At the r2SCAN level, BaSn (I41/amd) shows a bulk modulus of 28 GPa.
At the r2SCAN+rVV10 level, phosphorus (#164) shows a bulk modulus of 34 GPa. In experiments on P (black, Cmce), the bulk modulus is 30.4 GPa (298 K, isothermal).